GaAlP2 [P-4m2, No. 115], superlattice period 1 + 1; LAK; elastic Debye temperature: 519.7 K
AgNi2In [P4/mmm]; GGA-PBE; elastic Debye temperature: 316.9 K
WSiGe [P4/mmm, No. 123], superlattice period 1 + 1; GGA-PBEsol; elastic Debye temperature: 533.1 K
TiHfPb2N4 [Pmc21, No. 26], superlattice period 2 + 2; GGA-PBEsol; elastic Debye temperature: 262.4 K